First-principles data

r²SCAN on r²SCAN+rVV10 geometries predicts that paired La_Hf and V_O at the 180° DW on (110) in o-HfO2 (Pca2_1) (with the tetragonal pattern reversed and the polar layers in register, charge +1, defect at (0, 0, 0) and (0.25, -0.25, 0.25) of the non-polar parent's cell, 3-fold O site, one defect per 73 Å² of wall) (remark: not checked against measurements; the wall slides freely from some places; uncorrected for its images' field, which can attract the wall) has a defect–domain-wall binding energy (positive = attractive) of 1.153 eV.

PBEsol on r²SCAN+rVV10 geometries predicts that Si replacing Al at the 180° (21-30) DW in wurtzite-phase AlN (IDB*-type boundary kinked every 2½ cells, advancing by displacement of its kinks, defect in the +1 charge state, 82 Å² of wall per defect) (remark: not checked against measurements; uncorrected for its images' field, which can attract the wall) has a defect–domain-wall binding energy (positive = attractive) of 0.091 eV and an abs(ΔE) between the two domains of 0.000 eV.

LDA on r²SCAN+rVV10 geometries gives substitutional N_O defect at the (010) 180° domain wall of Pca2_1 HfO2 (with the tetragonal pattern reversed and the polar layers in register, which is locally Pbca, at +1% biaxial strain across the polar axis, charge -1, defect at (0.25, 0.75, 0.25) of the non-polar parent's cell, 3-fold O site, one defect per 53 Å² of wall) (remark: not checked against measurements; uncorrected for its images' field, which can attract the wall) a defect–domain-wall binding energy (positive = attractive) of 0.052 eV and an abs(ΔE) between the two domains of 0.001 eV.

r²SCAN+rVV10 predicts that V_O at the 180° (010) domain wall in orthorhombic Pca2_1 HfO2 (3-coordinate O site, defect at (0.25, 0.75, 0.25) of the nonpolar prototype cell, charge state 0, one per 53 Å² of a wall that preserves the tetragonal pattern and polar-layer registry) (remark: not checked against measurements) has a defect–domain-wall binding energy (positive = attractive) of 0.070 eV and an abs(ΔE) between the two domains of 0.001 eV.

HSE06 on r²SCAN+rVV10 geometries gives paired Al_Hf and V_O at the 180° DW on (010) in o-Hf0.5Zr0.5O2 (Pca2_1) (unchanged tetragonal pattern, no offset of the polar layers, alternating (001) cation layers, defect complex of charge +1 at (0, 0, 0) and (0.25, -0.25, 0.25) in the nonpolar parent's unit cell, 3-coordinated O site, one complex per 53 Å² of domain wall) (remark: not checked against measurements; the defect partly reverses its neighbours; the wall slides freely from some places; uncorrected for its images' field, which can attract the wall) a defect–domain-wall binding energy (positive = attractive) of 0.278 eV.

LDA on r²SCAN+rVV10 geometries gives Ge in place of Al at the 180° domain wall on (10-10) in wurtzite AlN (the zigzag inversion boundary IDB*, charge +1, one defect per 93 Å² of wall) (remark: not checked against measurements; uncorrected for its images' field, which can attract the wall) a defect–domain-wall binding energy (positive = attractive) of 0.015 eV and an abs(ΔE) between the two domains of 0.000 eV.

r²SCAN+rVV10 predicts that C replacing N at the 180° (21-30) DW in wurtzite-phase AlN (IDB* with kinks every 2½ cells, wall stepping by motion of these kinks, +2% biaxial strain perpendicular to the polar axis, charge state -1, one defect per 82 Å² of wall area) (remark: not checked against measurements; uncorrected for its images' field, which can attract the wall) has a defect–domain-wall binding energy (positive = attractive) of 0.014 eV and an abs(ΔE) between the two domains of 0.000 eV.

r²SCAN+rVV10 predicts that substitutional Y_Hf defect at the (100) 180° domain wall of Pca2_1 Hf0.5Zr0.5O2 (cation-ordered (planes alternating along c), tetragonal pattern and polar-layer alignment preserved, q = -1 defect at (0, 0, 0) referred to the nonpolar parent cell, 51 Å² of boundary per defect) (remark: not checked against measurements; the two domains differ here, though by symmetry they shouldn't; the fixed cell favours places midway through a step; uncorrected for its images' field, which can attract the wall) has a defect–domain-wall binding energy (positive = attractive) of -0.040 eV.

PBEsol on r²SCAN+rVV10 geometries predicts that Ga in place of Al at the 180° domain wall on (10-10) in wurtzite AlN (the zigzag inversion boundary IDB*, charge 0, one defect per 185 Å² of wall) (remark: not checked against measurements) has a defect–domain-wall binding energy (positive = attractive) of 0.001 eV and an abs(ΔE) between the two domains of 0.000 eV.

HSE06 on r²SCAN+rVV10 geometries predicts that substitutional Y_Hf defect at the (010) 180° domain wall of Pca2_1 HfO2 (with the tetragonal pattern kept and the polar layers in register, at -1% biaxial strain across the polar axis, charge -1, defect at (0, 0, 0) of the non-polar parent's cell, one defect per 53 Å² of wall) (remark: not checked against measurements; the wall is held partway through a step, so it depends on the defects' spacing; uncorrected for its images' field, which can attract the wall) has a defect–domain-wall binding energy (positive = attractive) of 0.070 eV.

r²SCAN on r²SCAN+rVV10 geometries gives Sc replacing Ga at the 180° (21-30) DW in wurtzite-phase GaN (IDB*-type boundary kinked every 2½ cells, advancing by displacement of its kinks, defect in the 0 charge state, 87 Å² of wall per defect) (remark: not checked against measurements) a defect–domain-wall binding energy (positive = attractive) of 0.118 eV and an abs(ΔE) between the two domains of 0.000 eV.

PBEsol on r²SCAN+rVV10 geometries predicts that V_O at the 180° (100) domain wall in orthorhombic Pca2_1 ZrO2 (with the tetragonal pattern reversed and the polar layers in register, charge 0, defect at (0.25, 0.75, 0.25) of the non-polar parent's cell, 3-fold O site, one defect per 51 Å² of wall) (remark: not checked against measurements; the wall slides freely from some places) has a defect–domain-wall binding energy (positive = attractive) of 0.341 eV.

LDA on r²SCAN+rVV10 geometries gives F in place of N at the 180° domain wall on (10-10) in wurtzite GaN (the zigzag inversion boundary IDB*, charge +2, one defect per 99 Å² of wall) (remark: not checked against measurements; uncorrected for its images' field, which can attract the wall) a defect–domain-wall binding energy (positive = attractive) of 0.362 eV and an abs(ΔE) between the two domains of 0.000 eV.

r²SCAN on r²SCAN+rVV10 geometries predicts that substitutional Zr_Hf defect at the (010) 180° domain wall of Pca2_1 HfO2 (with the tetragonal pattern kept and the polar layers in register, at -1% biaxial strain across the polar axis, charge 0, defect at (0, 0, 0) of the non-polar parent's cell, one defect per 53 Å² of wall) (remark: not checked against measurements) has a defect–domain-wall binding energy (positive = attractive) of 0.032 eV and an abs(ΔE) between the two domains of 0.000 eV.

HSE06 on r²SCAN+rVV10 geometries predicts that Li replacing Zn at the 180° (21-30) DW in wurtzite-phase ZnO (IDB*-type boundary kinked every 2½ cells, advancing by displacement of its kinks, defect in the -1 charge state, 89 Å² of wall per defect) (remark: not checked against measurements; uncorrected for its images' field, which can attract the wall) has a defect–domain-wall binding energy (positive = attractive) of 0.062 eV and an abs(ΔE) between the two domains of 0.000 eV.

r²SCAN on r²SCAN+rVV10 geometries gives a proton bound to O at the 180° domain wall on (100) in tetragonal BaTiO3 (epitaxially strained to SrTiO3 (a and b fixed), charge state q = +1, defect at fractional coordinates (0.5, 0, 0.5) of the non-polar parent cell, one defect per 65 Å² of wall) (remark: not checked against measurements; uncorrected for its images' field, which can attract the wall) a defect–domain-wall binding energy (positive = attractive) of 0.010 eV and an abs(ΔE) between the two domains of 0.000 eV.